DFT results

formula & space group & case & theory & ionization energy [eV] \\
\hline
WO3 & P21/c & (001) surface, ending in O over WO2, from the bulk band edges & hybrid DFT (HSE06) & 9.06 \\